Calculated properties

- C26H24CdF2N8O10 [#2]: r²SCAN+rVV10 [01−1] hole mass 2.8 m₀, hole band mass in a direction inclined at 12° to [100] 8.1 m₀
- BaMnUO6 [P312]: r²SCAN+U hole effective mass in the ab plane 5.7 m₀, effective mass of holes in the c direction 5.1 m₀
- K2Pb2Ti2O7 [#147]: r²SCAN hole effective mass in the ab plane 1.4 m₀, effective mass of holes in the c direction 1.4 m₀
- CaMg30ZnO32 [P4/mmm]: r²SCAN hole effective mass in the ab plane 3.9 m₀, effective mass of holes in the c direction 13 m₀
- Li4PTe [#2]: r²SCAN hole band mass in a direction inclined at 15° to [100] 0.50 m₀, effective hole mass 6° away from the [111] direction 1.6 m₀, effective hole mass 5° away from the [01−1] direction 11 m₀
- NiSb2Se4 [#12]: r²SCAN+rVV10 mh* along b 0.58 m₀, effective hole mass 11° away from the [101] direction 1.8 m₀, effective hole mass 2° away from the [10−1] direction 9.4 m₀
- Hf2ON2 [#1]: r²SCAN hole mass 13° off the ab-plane normal 1.3 m₀, effective hole mass 13° away from the [1−10] direction 1.7 m₀, effective hole mass 2° away from the [110] direction 12 m₀
- phenakite-type dilithium molybdate: r²SCAN hole effective mass in the ab plane 28 m₀, effective mass of holes in the c direction 6.1 m₀
- Sr2LaPaS6 [#146]: r²SCAN+rVV10 hole effective mass in the ab plane 5.2 m₀, effective mass of holes in the c direction 6.0 m₀
- GdHoH2I4 [#187]: r²SCAN+rVV10 hole effective mass in the ab plane 1.4 m₀, effective mass of holes in the c direction 1.0 m₀
- C9H11NO5 [#4]: r²SCAN+rVV10 valence-band hole effective mass at an angle of 3° to c 2.2 m₀, mh* along b 4.5 m₀, m* of holes at 3° from the normal to (100) 18 m₀
- dipotassium terephthalate [#14]: r²SCAN+rVV10 effective hole mass 10° away from the [10−1] direction 4.3 m₀, effective hole mass 5° away from the [101] direction 7.6 m₀, mh* along b 41 m₀